Ag at the coincidence interface of Ru(0001) with O-terminated α-quartz SiO2(0001), one solute atom per 0.82 nm², matched at 13:4 surface cells, rotated by 13.9°, SiO2 strained by -0.9% and -0.9% by r²SCAN (remark: not checked against measurements; an idealized interface, with no sites tried inside the SiO2; the fracture surfaces are metastable; the bare oxygen-rich face may have a lower form) => solute segregation energy to the free Ru fracture surface relative to a substitutional site in bulk Ru (negative if bound) -1.87 eV
Hf at the Ru(0001)/TiN(111) coincidence interface with Ti-terminated TiN, 1.01 nm² of interface per solute atom, surface cell ratio 16:13, relative rotation 13.9°, residual TiN strain 0.3% / 0.3% by r²SCAN (remark: not checked against measurements; an idealized interface, with no sites tried inside the TiN; the conductor would break within itself first) => solute free-surface segregation energy, TiN fracture surface vs bulk Ru substitutional site (negative if favourable) 1.79 eV
Al at the Ru(0001)/Ti(0001) coincidence interface, 1 solute per 1.01 nm², 16:13 surface unit cell match, twist angle 13.9°, Ti strain 2.2% and 2.2% by r²SCAN (remark: not checked against measurements; an idealized interface, with no sites tried inside the Ti; the conductor would break within itself first) => solute segregation energy from a bulk Ru substitutional site to the Ti fracture surface (negative = favourable) 0.77 eV
Mn at a Σ = 13 (31-40)[0001] symmetric tilt GB in hexagonal close-packed Ru, solute coverage of one atom per 0.83 nm² by r²SCAN (remark: not checked against measurements; the host has moments that may be an artifact) => solute energy at the most stable free-surface site on either side of the fracture, relative to substitutional solution in bulk Ru (negative = segregates) -1.12 eV